Calculated properties

| formula | functional | remark | thermochemical onset at 0 K [eV] |
|---|---|---|---|
| gas-phase dissociative ionization e⁻ + NiCl2(NHMe2) → NiCl(NHMe2)⁺ + Cl + 2 e⁻ | CCSD(T)//ωB97X-D3(BJ) | not checked against measurements | 10.99 |